First-principles data

Task: estimate the PBEsol result for Mo2W5 [No. 166].
Answer: lowest optical phonon frequency at Γ (imaginary shown as negative) 136.8 cm⁻¹, phonon resistivity ρ_ph perpendicular to c at T = 300 K 5.877 uOhm cm, 300 K lattice-scattering resistivity along c 5.455 uOhm cm, EPC constant λ 0.305 and electron mean free path λ (300 K) 15.30 nm

Task: estimate the HSE06 result for BeCd4SSe4 [No. 160].
Answer: lowest optical phonon frequency at Γ (imaginary shown as negative) 26.99 cm⁻¹

Q: What does MACE-MPA-0+D3(BJ) (machine-learned potential) give for ZrTiSnS6 [No. 8]?
A: The lowest optical phonon frequency at Γ (imaginary shown as negative) is -32.47 cm⁻¹.

Task: estimate the r²SCAN result for Al2BN2P [Imm2].
Answer: lowest optical phonon frequency at Γ (imaginary shown as negative) 263.5 cm⁻¹, mean κ_lat (T = 300 K) 118.4 W/m-K and mean κ_lat of the monoisotopic crystal at T = 300 K 120.0 W/m-K

Q: What does r²SCAN give for La2Cr2O3S2 [No. 139] (remark: not the ground state)?
A: The lowest optical phonon frequency at Γ (imaginary shown as negative) is 66.10 cm⁻¹.

Q: What does HISS give for LaRu2SiAs [I4mm]?
A: The lowest optical phonon frequency at Γ (imaginary shown as negative) is 124.8 cm⁻¹.

Task: estimate the PBEsol result for CdBe7S5Se3 [No. 156] (under biaxial strain of +1.5% in the (0001) plane, other dimensions fixed).
Answer: lowest optical phonon frequency at Γ (imaginary shown as negative) 38.65 cm⁻¹, average electronic part of the relative permittivity 5.804, static refractive index n(0) averaged over directions 2.409 and optical birefringence (extraordinary minus ordinary) 0.044

Q: What does SevenNet-l3i5 (machine-learned potential) give for MoGeSi [No. 22]?
A: The lowest optical phonon frequency at Γ (imaginary shown as negative) is 91.61 cm⁻¹.

Q: What does HSE06 give for La2MgZnN [No. 123]?
A: The lowest optical phonon frequency at Γ (imaginary shown as negative) is -96.94 cm⁻¹.

Q: What does SevenNet-0 (machine-learned potential) give for Ta4FeCo [No. 97]?
A: The lowest optical phonon frequency at Γ (imaginary shown as negative) is 81.18 cm⁻¹.

Task: estimate the rVV10 result for WV2S2Se4 [No. 8] (fixed WMo2S2Se4 cell).
Answer: lowest optical phonon frequency at Γ (imaginary shown as negative) 78.49 cm⁻¹

Task: estimate the r²SCAN result for wurtzite-kesterite Ag2ZnSnS4.
Answer: lowest optical phonon frequency at Γ (imaginary shown as negative) 33.59 cm⁻¹